| compound | space group | theory | density [g/cm³] | energy above competing phases [meV/atom] | cohesive energy [eV/atom] |
|---|---|---|---|---|---|
| TaSbO4F2 | #5 | r²SCAN | 6.22 | 4 | 5.47 |